DFT results

At the MS2 level, Ti₅TaSb₂ [P-4m2] (+2% [001] uniaxial strain, lateral dimensions fixed) (remark: doubtful: the average over energy may be far from the value at the Fermi level itself, and can even change the other way) shows a density of electronic states g(E) within roughly 0.2 eV on either side of the Fermi level of 1.543 states/eV per atom.
At the LAK level, Sc₂GeO₄ [Fd-3m] shows a computed direct gap E_g,dir of 2.917 eV.
At the PBEsol+DMFT level, V₇Zn [I4/mmm] shows a largest paramagnetic-state d-shell local moment at long times of 0.378 μB, a largest instantaneous d-shell magnetic moment of 1.960 μB and a quasiparticle mass enhancement of 1.374.
At the optB88-vdW level, Zn8Sn [I4/mmm] shows a computed bandgap of 0.00 eV.
According to mBEEF, Fe5Ir4 [I4/mmm] (+3.6% shear strain between [110] and [001]) (remark: not the ground state) has a density of electronic states g(E) within roughly 0.2 eV on either side of the Fermi level of 0.961 states/eV per atom, a degree of spin polarisation around E_F of -3.55 % and a highest spin moment of any atom of 2.768 μB.
At the HSEsol level, Y2Cu2Te [P-6m2] shows a density of electronic states g(E) within roughly 0.2 eV on either side of the Fermi level of 0.451 states/eV per atom.
According to r²SCAN+D3(BJ), C₂H₁₀N₂O₅ [P2₁2₁2] (biaxial ε_∥ = +1.6%, (100) plane) has a computed direct gap E_g,dir of 3.808 eV.
According to r²SCAN+D3(BJ), CaPdCl₆ [R-3m] has an average volume per atom of 28.0 Å^3/atom.